Computed values

compound, space group, system, theory, remark, result
Ge dangling bond with three Ge back-bonds in the near-interface region of Ge(001) covered by GeO2, -, "0.9 Å into the Ge from interface 1, total charge 0, reaction: Ge-F + H2O → Ge-OH + HF", HISS, one path at one site in one model; an end point may not be fully relaxed; HSE06 and r2SCAN have different tops; not checked against measurements, forward barrier 0.80 eV; reverse barrier 0.69 eV
In-O bond breaking by HF(aq) in In2O3 modeled as an InF2(H2O)-OIn(OH)2(H2O) cluster, -, "1 M etchant, 3 more waters treated explicitly, bond from the metal to the incoming group forms first", ωB97M-V/C-PCM//B3LYP-D4, "this method missed its lab check; the change with temperature is unreliable; the metal has fewer neighbors than in many solids, so may react far more easily than its film; the metal may hold too few waters; ωB97M-V's barriers on metals are below measured ones; forms with a further bridge, which can be much lower, were left out", "log10 of the Eyring rate per bond in s⁻¹ (80 °C, 1 mol/L of etchant) 4.2"
amorphous GaZnO_x (Ga/Zn = 1/5), -, "Zn atom (with a share of the trapped electrons; neighbours O at 1.99, 2.15 and 2.15 Å; nearest metal Zn at 2.42 Å; 1.63 Å from the defect) at an O vacancy (charge 0; the missing O was bonded to 1 Ga and 2 Zn; nearest metals Zn at 1.6 Å, Zn at 1.6 Å, Ga at 2.4 Å, Zn at 2.7 Å and Zn at 2.8 Å)", r2SCAN, a learned potential made the glass, gain of s electrons in the atom's sphere (relative to the same atom without the defect) 0.10
bilayer of H-WSTe (S-W-Te from the bottom) in AbA BcB stacking, -, "bottom-up stacking notation, uppercase anions", r2SCAN+rVV10, "not checked against measurements; rough, as the gap is nearly or fully closed", valence band maximum relative to the vacuum above (at Γ) -3.200 eV; share of the valence band maximum on layer 1 from the bottom 97 %; share of the valence band maximum on layer 2 from the bottom 3 %; conduction band minimum relative to the vacuum above (at K) -3.120 eV; share of the conduction band minimum on layer 1 from the bottom 0.00 %; share of the conduction band minimum on layer 2 from the bottom 100 %
amorphous In-Ga oxide (In:Ga = 3:1), -, "Ga atom (bonded to 4 O; to 6 O without the defect; 2.07 Å from the defect) at an O vacancy (charge +2; the missing O was bonded to 2 In and 1 Ga; nearest metals Ga at 2.1 Å, In at 2.5 Å, In at 2.7 Å, In at 3.1 Å and In at 3.2 Å)", r2SCAN, such values missed their lab check; a learned potential made the glass, quadrupole coupling C_Q of ⁷¹Ga 17.4 MHz; field-gradient asymmetry η 0.72
monoclinic gallium(III) oxide, -, "complex of a F-on-O substitution and the Ga vacancy, with the Ga site 4-coordinated by O (⟨d⟩ = 1.84 Å) and the O site 3-coordinated by Ga (⟨d⟩ = 1.91 Å), net spin moment 3 μ_B at q = +1, 2 μ_B at q = 0, q = +1 metastable", HSE06, "the carrier changes its orbital on the way; the host also self-traps holes; from an extrapolated curve; such barriers missed their lab check, and real ones can be far lower", classical capture barrier from the configuration-coordinate curves (hole capture at charge 0) 0.07 eV; Marcus capture barrier (hole capture at charge 0) 0.08 eV
polar orthorhombic (Pca21) Hf0.5Zr0.5O2 with Se on 6.25% of the anion sites, -, "stress-free, Hf16Zr16O60Se4 SQS supercell, one configuration", HSE06, -, mean static permittivity (at fixed strain) 26.7; static permittivity along the long axis a (at fixed strain) 23.2; static permittivity along b (at fixed strain) 26.4; static permittivity along the polar axis c (at fixed strain) 30.5
RP-phase Sr4Ti3O10 co-doped with 2 La and 2 Na at the Sr site per 2 f.u., -, "lowest arrangement found, stress-free, space group Pc, the ideal Ruddlesden-Popper cell's axes a ≤ b", PBEsol on r2SCAN+rVV10 geometries, not checked against measurements; the Ruddlesden-Popper cell can't hold tilts that may lower it; its symmetry isn't settled, mean Born effective charge of Sr along a 2.45 e; mean Born effective charge of Sr along b 2.45 e; mean Born effective charge of Sr along c 2.82 e; mean Born effective charge of Na along a 1.09 e; mean Born effective charge of Na along b 1.09 e; mean Born effective charge of Na along c 1.51 e
iridium, "Fm-3m, no. 225", "pair of substitutional copper (replacing iridium) and interstitial nitrogen atoms, 108-site cell, 1.83 Å separation, no common host neighbours, N with 3 Ir neighbours", r2SCAN, not checked against measurements, binding energy (positive if they attract) 0.257 eV
4H-SiC (P63mc) with Pb on 6.25% of the C sites (3.0×10²¹ cm⁻³), -, "periodic array of neutral dopants, site beside 4 Si (hexagonal), at the undoped r2SCAN lattice, site symmetry 3m, no spin-orbit coupling", HSE06 on r2SCAN geometries, "not checked against measurements; the structure may be peculiar to so small a cell; another form is close in energy, and other methods may prefer it; the doped cell is a semimetal", shift on doping of the lowest level into which the valence band edge splits -0.354 eV; spectral weight of the lowest level into which the valence band edge splits 70 %; shift on doping of the second-lowest level into which the valence band edge splits 3.813 eV; spectral weight of the second-lowest level into which the valence band edge splits 11 %
"Ru(0001)-p(2×2)-O (θ = 1/4, hcp sites)", -, "surface Ru atom (bonded to O and 9 Ru, and to S of the adsorbate; 1.1 Å below the adsorbate-free surface's top heavy atom; one of 2 alike) beside intact adsorbed SF4, adsorption density 0.99 nm⁻²", RPBE ΔSCF on r2SCAN+rVV10 geometries, "its lab check passed, but had no case like this; at best metastable, as a reacted form is lower; a bond of the surface opens", "core-level Ru 3d5/2 binding energy (from the Fermi level, calibrated to one measured line) 279.98 eV; core-level Ru 3d5/2 binding-energy shift (relative to the substrate's own line) -0.02 eV"
4H-silicon carbide, -, "complex of a F-on-C substitution and a Si antisite on the C site, ground-state configuration in each charge state", DD-r2SCAN, not checked against measurements, transition level above valence band (+3/+1) 0.61 eV; pressure coefficient of the transition level's height above the valence band (+3/+1) -7 meV/GPa; pressure coefficient of the transition level's depth below the conduction band (+3/+1) 10 meV/GPa
uncovered (110) face of tantalum, -, "surface Ta atom (bonded to 10 Ta, and to 2 C of the adsorbate; 0.1 Å above the adsorbate-free surface's top heavy atom) beside reacted hexafluorobutadiene (split into 4 × F (on Ta) and C4F2 (on Ta)), adsorption density 0.81 nm⁻²", r2SCAN+rVV10, other products may be lower, shortest bond length Ta-Ta 2.81 Å; longest bond length Ta-Ta 3.34 Å; shortest bond length Ta-C (to the adsorbate) 2.31 Å; longest bond length Ta-C (to the adsorbate) 2.35 Å
interstitial O at the interface between SiO2 and Si0.5Ge0.5(001) strained to the Si lattice, -, "1.7-Å depth in Si0.5Ge0.5 relative to interface 1, 2 Si first neighbours at q = 0 versus 3 at q = -2", TASK, one site in one model; its depth differs with its charge; the same calculation in HSE06 missed its lab check, effective correlation energy U (charge -1) -4.36 eV
surface-hydroxylated m-ZrO2(-111) (4.5 OH_br/nm²), -, "surface Zr atom (bonded to 6 O, and to O of the adsorbate; 1.2 Å below the adsorbate-free surface's top heavy atom) beside intact adsorbed SiMe3(OMe), adsorption density 0.75 nm⁻²", HSE06 ΔSCF on r2SCAN+rVV10 geometries, "its lab check passed, but had no case like this; a bond of the surface opens; less sure for a transition metal in a compound", core-level Zr 3d5/2 binding-energy shift (relative to the substrate's own line) 0.38 eV
"a-SiC:H (42 at.% H, Si40C44H60)", -, "reaction Si-Si + HBr → Si-Br + H-Si of one molecule with one Si-Si bond, lowest value found among bonds of this type", PBE0-D3(BJ) on r2SCAN+rVV10 geometries, "barely checked against measurements; the glass is a bond-switching model; probably about 0.2 eV too low, to judge by coupled cluster on molecules", transition-state energy (relative to the free gas and the empty glass) 1.25 eV
"the aqueous oxidation of the Si-Si bond of Si(OH)-Si at a corner of a ten-atom cage cut from silicon and capped with H, as on a (111) face (a cluster model of silicon) by ClO⁻", -, "3 further explicit waters, etchant at 1 mol/L, one-step oxidation", PBE0-D3(BJ)/SMD//B3LYP-D4, "this method missed its lab check; only the oxidant's O transfer was searched, and its Cl transfer may be much faster", "Gibbs energy barrier at 25 °C (largest rise from the reactants or any minimum reached first) 42.7 kJ/mol; log10 of the Eyring rate per bond in s⁻¹ (25 °C, 1 mol/L of etchant) 5.3"
gaseous MnC12H17N3 in the saturated vapor over solid Mn2(C7H12N3)2(C5H5)2 (C7H12N3 has SMILES C1CN=C2[N-]CCCN2C1), -, "molecular crystal, space group P-1, Z = 1 in the primitive cell", rev-vdW-DF2, "this method missed its lab check on differences between like compounds; melting and decomposition are ignored; this method overstates metal-organics' vapor pressures, on average over tenfold; the crystal's bond lengths may be wrong, to judge by measurements; a very soft mode may overstate the entropy and pressure; this functional's sublimation energies depend on the pseudopotentials", mole fraction (at the temperature where the vapor pressure is 1 Torr) 0.50
gallium antimonide, -, Br-on-Sb substitution, HSE06, "an unsure finite-size correction; not converged with the cell's size; spin-orbit coupling matters here, and is left out", transition level above valence band (+1/0) 0.85 eV; transition level below conduction band (+1/0) 0.03 eV
gas-phase addition MoO2(acac)2 + BCl3 → MoO(BCl2O)(acac)2Cl, -, acac: acetylacetonate, PW6B95-D3(BJ)//ωB97X-D3(BJ), not checked against measurements, reaction enthalpy at 298 K -30.2 kJ/mol
2H-molybdenum disulphide, "P6_3/mmc, no. 194", "complex of a Ta-on-Mo substitution and the S vacancy, 2H polytype, at the measured lattice, charge -1, atom: S with 2 Mo at 2.38 Å and 1 Ta at 2.41 Å, 2.4 Å from the defect", r2SCAN, the vacancy's electrons may be shared out unevenly, Bader charge of S (ground state) -0.75 e; change in the Bader charge of S (from the perfect crystal) -0.13 e
an O vacancy holding one H in amorphous In-La oxide (In:La = 5:1), -, mean over sites, HISS, a learned potential made the glass; not checked against measurements, "reaction energy per H of filling the vacancy from H2 gas (negative if favourable) (charge 0 when empty and +1 when filled, Fermi level at the conduction band minimum) -0.15 eV; reaction energy per H of filling the vacancy from H2 gas (negative if favourable) (charge +2 when empty and +1 when filled, Fermi level at the conduction band minimum) -0.61 eV"
wurtzite AlN, P63mc, "Be on Al's site next to Sc on Al's site, charge 0, spin 1/2, about C1 symmetry, nucleus: N with 3 Al at 1.88 to 1.89 Å, with the most spin", HSE06, -, isotropic ¹⁴N hyperfine coupling a 22.8 MHz; axial ¹⁴N hyperfine coupling b (A∥ = a + 2b) 35.6 MHz; quadrupole coupling eQVzz/h of ¹⁴N 5.68 MHz; field-gradient asymmetry η 0.01; net spin on the atom (in its Voronoi cell) 0.771 electrons; net s spin on the atom (in its PAW sphere) 0.018 electrons
clean rutile TiO2(110) surface, -, "reaction Ti* + 2 GaCl3(g) → [2 Ga in Ti's place, with 2 Cl adsorbed]* + TiCl4(g) at a top Ti atom (originally bonded to 5 O), surface unit cell of 1.15 nm²", rev-vdW-DF2//r2SCAN+rVV10, not checked against measurements; sensitive to the slab's thickness; the new atom lies far from the old one's site, reaction energy of the conversion -0.91 eV